| compound | system | theory | remark | result |
|---|---|---|---|---|
| the reaction CO* → C* + O* on Mo(110) precovered with 6.2 I per nm² | 1.12 nm² cell | harmonic transition-state theory on optB88-vdW//rev-vdW-DF2 | the same calculation in rev-vdW-DF2 missed its lab check on clean surfaces' barriers; the barrier may be too high, as the path starts above the reactants' lowest state | log10(k1/s⁻¹), forward step, T = 200 °C -1.4; log10(k1/s⁻¹), forward step, T = 300 °C 0.9; log10(k1/s⁻¹), forward step, T = 400 °C 2.6; log10 of the reverse rate constant in s⁻¹ at 300 °C, per site at unit coverages -9.2 |
| surface reaction HCOOH* → HCOO* + H* over Ir(111) in the presence of 1.9 adsorbed acac groups per nm² | 1.61 nm² cell, acac: acetylacetonate | harmonic transition-state theory on RPBE//rev-vdW-DF2 | - | log10(k1/s⁻¹), forward step, T = 200 °C 12.0; log10(k1/s⁻¹), forward step, T = 300 °C 12.2; log10(k1/s⁻¹), forward step, T = 400 °C 12.3; log10 of the reverse rate constant in s⁻¹ at 300 °C, per site at unit coverages 8.5 |
| the reaction CH3CHCHC* → CH2CHCHC* + H* on Rh(100) | - | harmonic transition-state theory on r2SCAN+rVV10//rev-vdW-DF2 | the same calculation in rev-vdW-DF2 missed its lab check on barriers | log10(k1/s⁻¹), forward step, T = 200 °C 8.2; log10(k1/s⁻¹), forward step, T = 300 °C 8.9; log10(k1/s⁻¹), forward step, T = 400 °C 9.4; log10 of the reverse rate constant in s⁻¹ at 300 °C, per site at unit coverages 5.7 |
| reaction Al(CH3)2(Cp)* → Al(CH3)(Cp)* + CH3* on Al-terminated RuAl(100) | - | harmonic transition-state theory on optB88-vdW//rev-vdW-DF2 | the same calculation in rev-vdW-DF2 missed its lab check on barriers; an adsorbate's ring lies on the surface, and has nearly left its metal | log10(k1/s⁻¹), forward step, T = 200 °C 4.9; log10(k1/s⁻¹), forward step, T = 300 °C 6.3; log10(k1/s⁻¹), forward step, T = 400 °C 7.3 |
| N2H4* dissociation to NH2NH* + H* on CH2CHCHCH2/Ru(0001) with 2.0 CH2CHCHCH2 species/nm² | slab area 1.02 × 10⁻¹⁴ cm² per cell | harmonic transition-state theory on rev-vdW-DF2 | this method missed its lab check on clean surfaces' barriers | log10(k1/s⁻¹), forward step, T = 200 °C 7.2; log10(k1/s⁻¹), forward step, T = 300 °C 8.3; log10(k1/s⁻¹), forward step, T = 400 °C 9.1; log10 of the reverse rate constant in s⁻¹ at 300 °C, per site at unit coverages 0.9 |
| C5H6(ad) → C5H5(ad) + H(ad) on the (111) facet of Pt | - | harmonic transition-state theory on rev-vdW-DF2 | this method missed its lab check on barriers | log10(k1/s⁻¹), forward step, T = 200 °C 6.8; log10(k1/s⁻¹), forward step, T = 300 °C 8.0; log10(k1/s⁻¹), forward step, T = 400 °C 8.9; log10 of the reverse rate constant in s⁻¹ at 300 °C, per site at unit coverages 5.0; log10 of the reactive uptake coefficient per gas-surface collision at T = 300 °C 0.0 |
| the reaction NH2* + O* → NH* + OH* on Mo/Si-terminated tetragonal MoSi2(110) | - | harmonic transition-state theory on RPBE//rev-vdW-DF2 | - | log10 k_fwd (s⁻¹ per site, unit coverages) at 200 °C 1.9; log10 k_fwd (s⁻¹ per site, unit coverages) at 300 °C 3.8; log10 k_fwd (s⁻¹ per site, unit coverages) at 400 °C 5.2; log10 of the reverse rate constant in s⁻¹ at 300 °C, per site at unit coverages 4.7 |
| reaction AlH(iPr-amd)* → AlH* + iPr-amd* on Al/Cu-terminated θ-CuAl2(101) | iPr-amd: N,N'-diisopropylacetamidinate | harmonic transition-state theory on optB88-vdW//rev-vdW-DF2 | the same calculation in rev-vdW-DF2 missed its lab check on barriers | log10(k1/s⁻¹), forward step, T = 200 °C 3.4; log10(k1/s⁻¹), forward step, T = 300 °C 4.9; log10(k1/s⁻¹), forward step, T = 400 °C 5.9; log10 of the reverse rate constant in s⁻¹ at 300 °C, per site at unit coverages 8.8 |
| reaction Ni(iPr-dad)2* → Ni(iPr-dad)* + iPr-dad* on Al/Ni-terminated NiAl(110) precovered with 1.8 CH3CH(CH2)CH3 per nm² | 1.64 nm² cell, iPr-dad: 1,4-diisopropyl-1,4-diazabutadiene | harmonic transition-state theory on optB88-vdW//rev-vdW-DF2 | the same calculation in rev-vdW-DF2 missed its lab check on clean surfaces' barriers; DFT didn't follow the whole path; may be too fast, as any rise to the separated fragments isn't counted | log10(k1/s⁻¹), forward step, T = 200 °C 2.2; log10(k1/s⁻¹), forward step, T = 300 °C 3.7; log10(k1/s⁻¹), forward step, T = 400 °C 4.8 |
| CHC* → C2* + H* on the Sc/Si-terminated ScSi(010) surface (lattice constants c < a < b) | - | harmonic transition-state theory on RPBE//rev-vdW-DF2 | - | log10(k1/s⁻¹), forward step, T = 200 °C 3.6; log10(k1/s⁻¹), forward step, T = 300 °C 5.2; log10(k1/s⁻¹), forward step, T = 400 °C 6.3; log10 of the reverse rate constant in s⁻¹ at 300 °C, per site at unit coverages 3.7 |
| dissociation of adsorbed Ni(PF3)4 into adsorbed Ni(PF3)3 and PF3 on the Ni/Si-terminated NiSi(111) surface bearing 2.6 N(CH3)2 per nm² | slab area 1.54 × 10⁻¹⁴ cm² per cell | harmonic transition-state theory on rev-vdW-DF2 | this method missed its lab check on clean surfaces' barriers; no saddle was found on the path; may be too fast, as any rise to the separated fragments isn't counted | log10(k1/s⁻¹), forward step, T = 200 °C 3.0; log10(k1/s⁻¹), forward step, T = 300 °C 5.0; log10(k1/s⁻¹), forward step, T = 400 °C 6.5; common logarithm of the reaction probability per surface collision from the gas phase at 300 °C, layer blocking not included -8.2 |